{"formula": "(010) ScSi2V surface", "sg": "Pmc2_1, no. 26", "case": "5.0-Å-thick slab", "xc": "LDA", "work function [eV]": 3.62}
{"formula": "C54 TiGe2", "sg": "Fddd", "case": "(100) surface, 7.5 Å film", "xc": "PBE", "remark": "doubtful: this method may have relaxed the cell to another structure than the given one", "work function [eV]": 3.97}
{"formula": "(10-10) N3Ti2Zr surface", "sg": "P-3m1, no. 164", "case": "10.6-Å-thick slab", "xc": "PBE", "work function [eV]": 3.96}
{"formula": "(0001) Mo2Nb surface", "sg": "P-3m1, no. 164", "case": "14.0-Å-thick slab", "xc": "PBE", "work function [eV]": 3.87}
{"formula": "HfSe3Sn2Te3", "case": "sheet", "xc": "LDA", "remark": "doubtful", "work function [eV]": 5.61}
{"formula": "delta′-Ti2N", "sg": "I41/amd", "case": "(001) surface, 4.4 Å film", "xc": "LDA", "work function [eV]": 3.20}
{"formula": "(10-10) IrRu surface", "sg": "P-3m1, no. 164", "case": "9.4-Å-thick slab", "xc": "r²SCAN", "work function [eV]": 5.17}
{"formula": "Co2CuAl", "sg": "C2/c", "case": "(001) surface, 8.3 Å film", "xc": "PBEsol", "work function [eV]": 4.81}
{"formula": "(001) Au2Sc surface", "sg": "I4/mmm, no. 139", "case": "8.8-Å-thick slab", "xc": "PBE", "work function [eV]": 4.80}
{"formula": "AlGeMn", "case": "(100) film, ≈8 Å thick, Mn → Fe substitution at the outermost Mn sites", "xc": "r²SCAN", "work function [eV]": 4.62}
{"formula": "(001) Co2Fe surface", "sg": "Cmcm, no. 63", "case": "10.2-Å-thick slab", "xc": "vdW-DF-cx", "work function [eV]": 4.81}
{"formula": "NbSSe", "sg": "P-3m1, no. 164", "case": "sheet, 1L nanosheet", "xc": "LDA", "remark": "doubtful", "work function [eV]": 6.05}
{"formula": "Mn2InB2", "sg": "Cmmm", "case": "(100) surface, 4.3 Å film", "xc": "rev-vdW-DF2", "remark": "doubtful", "work function [eV]": 4.71}
{"formula": "(10-11) Bi2GeSe2Te2 surface", "sg": "R-3m, no. 166", "case": "10.7-Å-thick slab", "xc": "PBEsol", "work function [eV]": 4.58}
{"formula": "(001) Al9Nb2Ta surface", "sg": "Immm, no. 71", "case": "11.5-Å-thick slab", "xc": "PBEsol", "work function [eV]": 4.40}
{"formula": "(110) Al2FeMn surface", "sg": "P4/mmm, no. 123", "case": "8.1-Å-thick slab", "xc": "PBEsol", "work function [eV]": 4.67}